Calculated properties

## bare W(110), C atom (in C5H13O2Si; bonded to 3 H and C) of reacted Si(nPr)(OMe)3 (split into C5H13O2Si (on W) and CH3O (on W)), coverage 0.67 per nm²
r2SCAN ΔSCF on r2SCAN+rVV10 geometries results
remark: its lab check passed, but had no case like this; other products may be lower; the hole is probably overscreened in this small cell; a charge-transfer final state, so the main line may lie higher
C 1s core-level binding energy (CLBE, Fermi-level reference, aligned to one measured peak): 285.38 eV

## CH3CH2OH* → CH3CHOH* + H* step on iridium(111) carrying 2.5 preadsorbed N,N'-dimethylacetamidinate (Me-amd) ligands per nm², 1.61 nm² cell, Me-amd: N,N'-dimethylacetamidinate
harmonic transition-state theory on optB88-vdW//rev-vdW-DF2 results
remark: the same calculation in rev-vdW-DF2 missed its lab check on clean surfaces' barriers; any barrier to entering the layer is left out
log10 of the reactive sticking probability at 300 °C, assuming no blocking by the layer: -3.3

## PtAl2 in Fm-3m, fluorite-type structure, in tension along [221], other stresses relaxed
r2SCAN results
remark: past the first instability in r2SCAN
bond distance r_Pt–Al (bond with the largest elongation, ε_tensile = 12.5%): 2.732 Å
bond distance r_Pt–Al (bond with the largest elongation, ε_tensile = 15%): 2.780 Å
bond distance r_Pt–Al (bond with the largest elongation, ε_tensile = 17.5%): 2.833 Å
bond distance r_Pt–Al (bond with the largest elongation, ε_tensile = 18.8%): 2.862 Å
bond distance r_Pt–Al (bond with the largest elongation, ε_tensile = 20%): 2.890 Å
bond distance r_Pt–Al (bond with the largest elongation, ε_tensile = 22.5%): 2.957 Å

## a-In-Ga-O (cation ratio In:Ga = 1:2), Ga atom (bonded to 4 O at 1.81 to 1.88 Å), quenched, defect-free, sample ID 6
LAK on r2SCAN geometries results
remark: such values missed their lab check; a learned potential made the glass
NQCC C_Q for Ga-71: 25.1 MHz

## *HCOOH → *COOH + *H on (CH3)3CN*-precovered Mo(110), 1.7 (CH3)3CN* nm⁻², supercell area of 1.75 nm²
harmonic transition-state theory on r2SCAN+rVV10//rev-vdW-DF2 results
remark: the same calculation in rev-vdW-DF2 missed its lab check on clean surfaces' barriers
log10 k_fwd (s⁻¹) at 200 °C: 11.1
log10 k_fwd (s⁻¹) at 300 °C: 11.6
log10 k_fwd (s⁻¹) at 400 °C: 11.9
log10(k_rev/s⁻¹) at 300 °C, per site at unit coverages: 4.8

## MgZnO2:Ta (space group Pmc2₁) with Ta substituting 6.25% of Mg, [Ta_Mg] = 1.3×10²¹ cm⁻³, ordered alloy, periodic array of neutral dopants, at the undoped r2SCAN lattice, site symmetry 1, no spin-orbit coupling
r2SCAN results
remark: not checked against measurements; another form is close in energy, and other methods may prefer it; one dopant per cell can't show mixed charge states
no. of mobile electrons per dopant atom: 1

## tetragonal BTO in P4mm, substitutional Ag impurity at the Ti site
r2SCAN results
remark: the perfect host is probably unstable at 0 K; this charge state isn't settled
nearest-neighbour Ag–O distance, charge state -1: 2.02 Å
distance of the Ag atom from the lattice site, charge -1: 0.11 Å

## monoclinic zirconium dioxide in P2_1/c, Nb–Sr complex (Nb_Zr–Sr_Zr), charge 0, spin 1/2, about C1 symmetry, nucleus: Zr with 7 O at 2.03 to 2.25 Å, 3.12 Å from the atom with the most spin
PBEsol on HSE06 geometries results
remark: this charge is never the stable one
quadrupole interaction constant eQV_zz/h for zirconium-91: -23.8 MHz
∫(ρ↑ − ρ↓) dV over the atom's Voronoi cell: -0.003 electrons

## ruthenium metal in P6_3/mmc, pair of substitutional manganese (replacing ruthenium) and interstitial hydrogen atoms, cell with 96 lattice sites, defect–defect distance 3.30 Å, 3 bridging host atoms, H 6-fold coordinated to Ru
r2SCAN results
remark: not checked against measurements; the functionals find different magnetic states; this functional magnetizes the host in some of these cells, perhaps spuriously
binding energy E_b (positive values indicate an attractive interaction): 0.034 eV

## amorphous In-Ga-Zn-O (In:Ga:Zn = 3:2:1), O atom (bonded to 2 Ga and 1 Zn; 2.95 Å from the defect) at interstitial H (charge +1; as a hydroxyl; nearest metals Ga at 2.5 Å, In at 2.6 Å, In at 2.7 Å, In at 2.8 Å and In at 2.8 Å)
HSE06 on r2SCAN geometries results
remark: such values missed their lab check; a learned potential made the glass
¹⁷O quadrupolar coupling constant C_Q: 5.29 MHz

## reaction Ni(CH2CHCH2)(Cp)* → Ni(CH2CCH2)(Cp)* + H* on Ni-terminated δ-Ni2Si(100) (axes b < a < c) precovered with 7.6 H per nm², supercell area of 1.05 nm²
harmonic transition-state theory on r2SCAN+rVV10//rev-vdW-DF2 results
remark: the same calculation in rev-vdW-DF2 missed its lab check on clean surfaces' barriers; the surface itself rearranges; the layer rearranges into a higher form than its reference, and a lower one may exist; only an estimate, as no saddle converged; may be too fast, as any rise to the separated fragments isn't counted
log10 of the reactive sticking probability at 300 °C, assuming no blocking by the layer: 0.0

## vacant O site in amorphous Ga–Zn oxide (Ga:Zn = 5:1), structure 4, 174 atoms per cell
HSE06 + transition-state theory with r2SCAN prefactors results
remark: a learned potential made the glass; not checked against measurements; corrected for the glass's own relaxation
log10 D (cm²/s) at 100 °C, q = +2: -23.6
log10 D (cm²/s) at 200 °C, q = +2: -18.9
log10 D (cm²/s) at 300 °C, q = +2: -15.9
log10 D (cm²/s) at 400 °C, q = +2: -13.8